DFT results

## Sc2STe2 in Cm, two-dimensional (2D) nanosheet, number of layers: 1
r2SCAN+D3(BJ) results
cleavage energy: 0.34 J/m²

## KTlAu2Te2 in P-3m1, (11-20) surface, 11.6 Å film
r2SCAN results
surface energy: 0.25 J/m²

## MgCdSeTe in Cc
r2SCAN results
hole mass (harmonic mean over directions): 0.399 m_e

## RbMnSe2 in I-4m2
PBEsol results
net magnetic moment: 1.00 μB per atom

## Pt2Pd3 in I4/mmm, neutral palladium vacancy defect (next to 4 Pd and 8 Pt), supercell of 25 atoms
HISS results
density of states within about 0.4 eV of the Fermi level: 1.005 states/eV per atom

## PtCu3Al3 in R3m
PBEsol results
density of states within about 0.4 eV of the Fermi level: 0.343 states/eV per atom

## CuGa2AsSe2 in Cmc21, (110) surface, 11.9 Å film
HSE06 results
theoretical smallest direct gap: 1.403 eV

## La2NTe in P4/nmm
MACE-MPA-0 (machine-learned potential) results
formation energy: -1.55 eV per atom

## ZrCoCu4 in F-43m, neutral zirconium antisite on the cobalt site, supercell of 24 atoms
mTASK results
density of states within about 0.4 eV of the Fermi level: 0.541 states/eV per atom
spin polarisation near the Fermi level: 22.46 %
largest spin moment on one atom: 2.027 μB

## Mg6SeS2Te3 in P31m
r2SCAN results
density: 3.273 g/cm³
mean distance to the nearest neighbour: 2.558 Å
lattice constant a: 7.484 Å
lattice constant c: 7.026 Å
mean distance from Se to its 4 nearest neighbours: 2.634 Å
mean distance from S to its 4 nearest neighbours: 2.514 Å

## Pb4S3Se in P-1, neutral lithium interstitial defect, supercell of 32 atoms
r2SCAN results
largest shift of a host atom: 0.344 Å

## HfSnS2Te2 in P-3m1, neutral tellurium vacancy defect, supercell of 24 atoms
LDA results
density of states within about 0.4 eV of the Fermi level: 0.378 states/eV per atom

## TiMn3 in P3m1, neutral manganese vacancy defect (site 1 of 5), supercell of 36 atoms
PBEsol+DMFT results
largest lasting moment of a d shell in the paramagnet: 2.829 μB
largest instantaneous moment of a d shell: 3.197 μB

## Y2RhSn in P21/m
r2SCAN results
formation energy: -0.88 eV per atom

## CsCl-type PdCu, palladium-site antimony, site fraction 1/16
PET-MAD-S 1.6 (machine-learned potential) results
substitution energy: 0.14 eV

## B2 ErZn in Pm-3m
PBEsol+U+SOC results
theoretical band gap: 0.00 eV